Simulation summary

Q: What does TASK give for a Si dangling bond (backed by three C) with B in place of the Si near the interface of SiO2 on the polar faces of 4H-SiC (model 3) (0.7 Å into the 4H-SiC from interface 1, the Si face, (0001), of 4H-SiC against SiO2) (remark: one site in one model; shallow levels aren't counted)?
A: The favoured charge state with the Fermi energy at the 4H-SiC VBM is 0.00 e and the stable charge state at the CBM of 4H-SiC is -1 e.